Zn3Zr2TiN6 in P31m, #157 by HSE -> net magnetic moment 0.0 μB per atom
Sr7PbO8 in Fm-3m, #225 by the study of doping limits (r2SCAN, against HSE06's band edges) -> p-type doping limit above the valence-band top 0.46 eV, n-type doping limit below the conduction-band bottom 1.76 eV
Cu6Zn7Al4Se16 in P1, #1 by r²SCAN -> bulk modulus 68 GPa
Fe6Al2C in Fm-3m, #225 by r²SCAN -> density 6.42 g/cm³, energy above competing phases 141 meV/atom, cohesive energy 4.78 eV/atom, states at Fermi level 0.59 per eV per atom
Rb3Y6Ni4Bi5Se2 in R3m, #160 by r²SCAN -> formation energy -0.9 eV per atom
LiSr8Cu3(AsO4)7(SO4) in P1 by r2SCAN+U -> formation energy -2.2 eV per atom
CoIrGe in Pnma by r²SCAN (remark: the magnetic order is undecided) -> net magnetic moment 0.5 μB per atom
CeCmO4 in P4/mmm, #123 by HSE -> calculated band gap 1.4 eV